CaLa3Ti4O12 (Pm, No. 6) by DFT-r2SCAN → near-Fermi-level density of states (DOS, window half-width ≈ 0.4 eV) 0.402 states/eV per atom
CaPd6Bi (P4/mmm, No. 123) by MS-B86bl → near-Fermi-level density of states (DOS, window half-width ≈ 0.4 eV) 0.579 states/eV per atom
HfPdCuIn (F-43m, No. 216) by DFT-PBEsol → near-Fermi-level density of states (DOS, window half-width ≈ 0.4 eV) 0.390 states/eV per atom
ZrWTi3C5 (R3m, No. 160), neutral vacant C site (site 1 of 5), cell size N_atoms = 40 by DFT-r2SCAN → near-Fermi-level density of states (DOS, window half-width ≈ 0.4 eV) 0.262 states/eV per atom
Ta2MoSe4Te2 (P3m1, No. 156), Cl atom occupying a Te lattice site (site 2 of 2), substitution level 1/8 by r²SCAN+SOC (remark: doubtful: the cells may differ in a second way, such as a distortion that only some of them made, so their differences needn't come from the stated change) → near-Fermi-level density of states (DOS, window half-width ≈ 0.4 eV) 0.506 states/eV per atom
Ba2AuCu (Pmc21), neutral Cu vacancy, 32-atom cell by DFT (LDA) → near-Fermi-level density of states (DOS, window half-width ≈ 0.4 eV) 0.649 states/eV per atom
Ti4SiN2 (Cmcm, No. 63), C atom occupying a N lattice site, substitution level 1/12 by DFT-HSE06 → near-Fermi-level density of states (DOS, window half-width ≈ 0.4 eV) 0.364 states/eV per atom
MoIrRh3Ni3 (P-4m2, No. 115) by DFT-PBEsol → near-Fermi-level density of states (DOS, window half-width ≈ 0.4 eV) 1.415 states/eV per atom
Zr6CN2 (P-31m, No. 162), neutral vacant N site, cell size N_atoms = 27 by DFT-HSE06 → near-Fermi-level density of states (DOS, window half-width ≈ 0.4 eV) 0.613 states/eV per atom
Ta3Nb2TiC6 (P1, No. 1), neutral Ti-on-Nb antisite (site 1 of 2), cell size N_atoms = 24 by DFT-PBEsol (remark: doubtful: it relaxed to a cell whose proportions differ from the given one's by over 8%) → near-Fermi-level density of states (DOS, window half-width ≈ 0.4 eV) 0.327 states/eV per atom
Ti3InN2 (P6_3/mmc, No. 194) by OFR2 → near-Fermi-level density of states (DOS, window half-width ≈ 0.4 eV) 0.529 states/eV per atom
Ni2Fe2Co3 (Cm, No. 8) by TM → near-Fermi-level density of states (DOS, window half-width ≈ 0.4 eV) 1.030 states/eV per atom, spin polarization ratio near the Fermi energy -51.87 %, largest atomic spin magnetic moment 2.502 Bohr magnetons
SrRuP2O8 (C2/m, No. 12), Ge atom occupying a P lattice site, substitution level 1/6 by DFT-PBEsol → near-Fermi-level density of states (DOS, window half-width ≈ 0.4 eV) 0.232 states/eV per atom, spin polarization ratio near the Fermi energy -50.05 %, net spin magnetisation per cell 6.973 Bohr magnetons, largest atomic spin magnetic moment 1.296 Bohr magnetons
PdAgCu4Sn2 (Pm, No. 6), neutral vacant Sn site (site 2 of 2), cell size N_atoms = 32 by DFT-r2SCAN → near-Fermi-level density of states (DOS, window half-width ≈ 0.4 eV) 0.312 states/eV per atom
Sr4Fe4O11 (Cmmm, No. 65), N atom occupying an O lattice site (site 1 of 3), substitution level 1/22 by DFT-PBEsol (remark: not the ground state; doubtful: the cell isn't fully relaxed) → near-Fermi-level density of states (DOS, window half-width ≈ 0.4 eV) 0.360 states/eV per atom, spin polarization ratio near the Fermi energy -34.08 %, net spin magnetisation per cell 24.26 Bohr magnetons, largest atomic spin magnetic moment 2.932 Bohr magnetons
Ba5V5O14 (P-3m1, No. 164), C atom occupying an O lattice site (2-fold site), substitution level 1/14 by DFT-HSE06 → near-Fermi-level density of states (DOS, window half-width ≈ 0.4 eV) 0.011 states/eV per atom, net spin magnetisation per cell 5 Bohr magnetons, largest atomic spin magnetic moment 1.671 Bohr magnetons
ScHfPd4Si2 (Amm2, No. 38) by DFT-PBEsol → near-Fermi-level density of states (DOS, window half-width ≈ 0.4 eV) 0.473 states/eV per atom
TiHfTaSe6 (P1), neutral Ta vacancy, 36-atom cell by rev-vdW-DF2 → near-Fermi-level density of states (DOS, window half-width ≈ 0.4 eV) 0.285 states/eV per atom
ZrIr2Cu (P4/mmm, No. 123), neutral C interstitial defect, cell size N_atoms = 32 by r²SCAN+SOC → near-Fermi-level density of states (DOS, window half-width ≈ 0.4 eV) 0.460 states/eV per atom
Hf5Al2N3 (R-3m, No. 166), neutral C interstitial defect, cell size N_atoms = 40 by DFT-r2SCAN → near-Fermi-level density of states (DOS, window half-width ≈ 0.4 eV) 0.320 states/eV per atom
Ag2CuSnSe4 (I-42m, No. 121), neutral Cu-on-Ag antisite, cell size N_atoms = 32 by DFT (LDA) → near-Fermi-level density of states (DOS, window half-width ≈ 0.4 eV) 0.487 states/eV per atom
B2 IrAl (Pm-3m, No. 221), Au atom occupying an Al lattice site, substitution level 1/16 by optB88-vdW → near-Fermi-level density of states (DOS, window half-width ≈ 0.4 eV) 0.215 states/eV per atom
Al3B4N6As (R3m, No. 160), P atom occupying a N lattice site (site 1 of 6), x_P = 4.17% by vdW-DF → near-Fermi-level density of states (DOS, window half-width ≈ 0.4 eV) 0.045 states/eV per atom
MgPd2Cu (P4/mmm, No. 123) by DFT-HSE06 → near-Fermi-level density of states (DOS, window half-width ≈ 0.4 eV) 0.198 states/eV per atom